Compound, Space group, Case, Theory, Remark, Result
Cs2PbSi, "Cmcm, No. 63", -, PBEsol, -, "density 5.043 g cm⁻³; average nearest-neighbour interatomic distance 3.204 angstrom; lattice parameter a 11.32 angstrom; unit-cell parameter b 8.110 angstrom; lattice parameter c 7.189 angstrom; ⟨dNN⟩ (Pb site, 2-fold coordination) 2.666 angstrom"
Zr4C2PSe, "P-6m2, No. 187", -, r2SCAN, -, "density 6.407 g cm⁻³; average nearest-neighbour interatomic distance 2.446 angstrom; lattice parameter a 3.469 angstrom; lattice parameter c 12.40 angstrom; ⟨dNN⟩ (Zr site, 3-fold coordination) 2.357 angstrom"
Mg2RuFeO6, R3, R3 order with 23% unlike pairs, r2SCAN, doubtful, density 4.830 g cm⁻³; average nearest-neighbour interatomic distance 1.946 angstrom; lattice parameter a 5.104 angstrom; lattice parameter c 27.57 angstrom
TaMoIrRh, Pmmm, -, r2SCAN, -, "density 15.68 g cm⁻³; average nearest-neighbour interatomic distance 2.764 angstrom; lattice parameter a 3.887 angstrom; unit-cell parameter b 3.931 angstrom; lattice parameter c 3.965 angstrom; ⟨dNN⟩ (Ta site, 12-fold coordination) 2.777 angstrom"
Cr2S2ClI, "Pmm2, No. 25", -, rev-vdW-DF2, -, "density 4.064 g cm⁻³; average nearest-neighbour interatomic distance 2.436 angstrom; lattice parameter a 3.554 angstrom; unit-cell parameter b 4.701 angstrom; lattice parameter c 8.084 angstrom; ⟨dNN⟩ (S site, 4-fold coordination) 2.388 angstrom"
NbMnPt4Al2, "P4/mmm, No. 123", -, PBEsol, not the ground state, "density 13.80 g cm⁻³; average nearest-neighbour interatomic distance 2.704 angstrom; lattice parameter a 3.961 angstrom; lattice parameter c 7.528 angstrom; ⟨dNN⟩ (Nb site, 12-fold coordination) 2.794 angstrom"
Nb3Au5, "P4/mmm, No. 123", -, r2SCAN, -, "density 14.85 g cm⁻³; average nearest-neighbour interatomic distance 2.813 angstrom; lattice parameter a 3.515 angstrom; lattice parameter c 11.43 angstrom; ⟨dNN⟩ (Nb site, 10-fold coordination) 2.860 angstrom"
SrScNi2Ga2, "P-3m1, No. 164", -, r2SCAN, -, "density 5.634 g cm⁻³; average nearest-neighbour interatomic distance 2.657 angstrom; lattice parameter a 4.257 angstrom; lattice parameter c 7.313 angstrom; ⟨dNN⟩ (Ni site, 7-fold coordination) 2.609 angstrom"